DFT results

Q: What does PBEsol give for a (110)-oriented surface of orthorhombic Ge2N2O in Cmc2_1 (14.8 Å film)?
A: The mean NN distance is 1.796 Å, the slab thickness d between the centres of the outermost atoms is 13.23 Å and the minimum nearest-neighbour distance is 1.746 Å.

Task: estimate the PBE result for a (100)-oriented surface of orthorhombic Cd3SSeTe in Imm2 (8.9 Å film).
Answer: mean NN distance 2.612 Å, slab thickness d between the centres of the outermost atoms 7.124 Å and minimum nearest-neighbour distance 2.516 Å

Q: What does PBEsol give for a (11-20)-oriented surface of trigonal InGaNAs in P3m1 (5.6 Å film)?
A: The mean NN distance is 2.074 Å, the slab thickness d between the centres of the outermost atoms is 4.572 Å and the minimum nearest-neighbour distance is 1.845 Å.

Q: What does PBE give for a (010)-oriented surface of orthorhombic ZrTa2C3 in Pmmn (4.6 Å film)?
A: The mean NN distance is 2.185 Å, the slab thickness d between the centres of the outermost atoms is 2.330 Å and the minimum nearest-neighbour distance is 2.127 Å.

Task: estimate the PBEsol result for a (101) film of Th2Al (about 11 Å thick, with La for the outermost Th).
Answer: mean NN distance 3.033 Å, thickness between the outermost atoms 9.930 Å and substituent–host NN distance in the slab 3.123 Å

Task: estimate the PBEsol result for a (10-10)-oriented surface of trigonal CrMn3Te4 in P-3m1 (7.1 Å film) (remark: not the ground state).
Answer: mean NN distance 2.716 Å, slab thickness d between the centres of the outermost atoms 6.089 Å and minimum nearest-neighbour distance 2.648 Å

Q: What does PBEsol give for a (010)-oriented surface of orthorhombic ordered In0.5Ga0.5N in Pmc2_1 (11.7 Å film)?
A: The mean NN distance is 1.979 Å, the slab thickness d between the centres of the outermost atoms is 9.575 Å and the minimum nearest-neighbour distance is 1.931 Å.

Q: What does PBE give for a (100)-oriented surface of monoclinic Ag3In in C2/m (5.0 Å film)?
A: The mean NN distance is 2.928 Å, the slab thickness d between the centres of the outermost atoms is 3.069 Å and the minimum nearest-neighbour distance is 2.892 Å.

Task: estimate the PBEsol result for a (10-10)-oriented surface of rhombohedral PbCdS2 in R-3m (4.6 Å film).
Answer: mean NN distance 2.587 Å, slab thickness d between the centres of the outermost atoms 3.332 Å and minimum nearest-neighbour distance 2.474 Å

Task: estimate the PBEsol result for a (100)-oriented surface of orthorhombic ordered Sc0.5Ga0.5N in Pmn2_1 (10.0 Å film).
Answer: mean NN distance 1.942 Å, slab thickness d between the centres of the outermost atoms 8.620 Å and minimum nearest-neighbour distance 1.859 Å

Q: What does r²SCAN give for the (10-10) surface of wurtzite InSb in P63mc (11.9 Å film)?
A: The mean NN distance is 2.810 Å, the slab thickness d between the centres of the outermost atoms is 10.00 Å and the minimum nearest-neighbour distance is 2.757 Å.

Q: What does PBE give for the (11-20) surface of 2H-CuScO2 in P63/mmc (4.9 Å film)?
A: The mean NN distance is 1.894 Å, the slab thickness d between the centres of the outermost atoms is 3.118 Å and the minimum nearest-neighbour distance is 1.840 Å.

Q: What does rev-vdW-DF2 give for a two-dimensional structure of monoclinic SnGeSeTe in Pm (1 layer)?
A: The mean NN distance is 2.726 Å, the thickness between the outermost atoms is 8.680 Å, the a is 4.216 Å and the unit cell dimension b is 4.555 Å.

Task: estimate the PBEsol result for a (10-10)-oriented surface of trigonal dichromium carbide in P-3m1 (12.1 Å film) (remark: doubtful).
Answer: mean NN distance 1.919 Å, slab thickness d between the centres of the outermost atoms 10.63 Å and minimum nearest-neighbour distance 1.883 Å

Q: What does PBE give for the (001) surface of LaLuO3 in Pnma (11.6 Å film)?
A: The mean NN distance is 2.212 Å, the slab thickness d between the centres of the outermost atoms is 10.32 Å and the minimum nearest-neighbour distance is 2.080 Å.

Task: estimate the PBEsol result for a (11-20)-oriented surface of rhombohedral Mg4InSb in R-3m (4.8 Å film).
Answer: mean NN distance 2.817 Å, slab thickness d between the centres of the outermost atoms 2.819 Å and minimum nearest-neighbour distance 2.761 Å

Q: What does PBEsol give for a (010)-oriented surface of orthorhombic PtNiSi2 in Pmc2_1 (5.8 Å film)?
A: The mean NN distance is 2.301 Å, the slab thickness d between the centres of the outermost atoms is 4.504 Å and the minimum nearest-neighbour distance is 2.273 Å.

Task: estimate the r²SCAN result for a (11-20)-oriented surface of rhombohedral In2GaAl2P5 in R3m (6.0 Å film).
Answer: mean NN distance 2.375 Å, slab thickness d between the centres of the outermost atoms 4.631 Å and minimum nearest-neighbour distance 2.317 Å

Q: What does PBE give for a (10-10)-oriented surface of rhombohedral ordered Ta0.5Nb0.5C in R-3m (3.7 Å film)?
A: The mean NN distance is 2.106 Å, the slab thickness d between the centres of the outermost atoms is 2.322 Å and the minimum nearest-neighbour distance is 2.083 Å.

Task: estimate the PBE result for the (11-20) surface of Si2CGe in P3m1 (6.9 Å film).
Answer: mean NN distance 2.000 Å, slab thickness d between the centres of the outermost atoms 6.825 Å and minimum nearest-neighbour distance 1.827 Å

Task: estimate the PBE result for a (100)-oriented surface of tetragonal CuBiOTe in P4/nmm (8.1 Å film).
Answer: mean NN distance 2.354 Å, slab thickness d between the centres of the outermost atoms 6.319 Å and minimum nearest-neighbour distance 2.134 Å

Q: What does r²SCAN give for a (110)-oriented surface of metacinnabar (mercuric sulfide) (22.9 Å film)?
A: The mean NN distance is 2.528 Å, the slab thickness d between the centres of the outermost atoms is 21.32 Å and the minimum nearest-neighbour distance is 2.496 Å.

Q: What does PBEsol give for the (10-10) surface of C14 Mg2Y in P63/mmc (5.2 Å film)?
A: The mean NN distance is 3.063 Å, the slab thickness d between the centres of the outermost atoms is 3.794 Å and the minimum nearest-neighbour distance is 2.883 Å.

Q: What does PBEsol give for a (11-20)-oriented surface of rhombohedral ordered CdS0.5Se0.5 in R-3m (3.9 Å film)?
A: The mean NN distance is 2.512 Å, the slab thickness d between the centres of the outermost atoms is 2.480 Å and the minimum nearest-neighbour distance is 2.486 Å.

Q: What does PBEsol give for a (001)-oriented surface of tetragonal ordered Sc0.5Al0.5N in I4_1/amd (6.3 Å film)?
A: The mean NN distance is 2.048 Å, the slab thickness d between the centres of the outermost atoms is 4.356 Å and the minimum nearest-neighbour distance is 1.925 Å.

Q: What does r²SCAN give for a (100)-oriented surface of Pt2Mo-type VNi2 in Immm (3.7 Å film)?
A: The mean NN distance is 2.350 Å, the slab thickness d between the centres of the outermost atoms is 2.361 Å and the minimum nearest-neighbour distance is 2.197 Å.

Q: What does PBEsol give for a (10-10)-oriented surface of hexagonal LiC6 in P6/mmm (14.9 Å film)?
A: The mean NN distance is 1.522 Å, the slab thickness d between the centres of the outermost atoms is 13.56 Å and the minimum nearest-neighbour distance is 1.291 Å.

Task: estimate the r²SCAN result for the (10-10) surface of wurtzite HgTe in P63mc (4.0 Å film).
Answer: mean NN distance 2.775 Å, slab thickness d between the centres of the outermost atoms 2.073 Å and minimum nearest-neighbour distance 2.775 Å

Q: What does PBEsol give for a (110)-oriented surface of β-nickel monoaluminide (6.1 Å film)?
A: The mean NN distance is 2.435 Å, the slab thickness d between the centres of the outermost atoms is 4.218 Å and the minimum nearest-neighbour distance is 2.386 Å.

Task: estimate the PBE result for a (001)-oriented surface of α-cristobalite silicon dioxide in P4_12_12 (7.1 Å film).
Answer: mean NN distance 1.599 Å, slab thickness d between the centres of the outermost atoms 6.319 Å and minimum nearest-neighbour distance 1.533 Å

Q: What does PBE+D3(BJ) give for a sheet of WMoTe4 in Cm (2 layers)?
A: The mean NN distance is 2.714 Å, the thickness between the outermost atoms is 10.51 Å and the mean interlayer d-spacing is 6.870 Å.

Q: What does PBEsol give for a (010)-oriented surface of monoclinic Ga4Al2Sb3As3 in Cm (6.3 Å film)?
A: The mean NN distance is 2.508 Å, the slab thickness d between the centres of the outermost atoms is 4.897 Å and the minimum nearest-neighbour distance is 2.436 Å.